the gas-phase abstraction SiH2I2 + O → SiHI2 + OH by ωB97X-D3(BJ) => change in entropy from reactants to products at 298 K and 1 bar 31.8 J/(mol K), vibrational zero-point term in Δ$_{r}$H -2.1 kJ/mol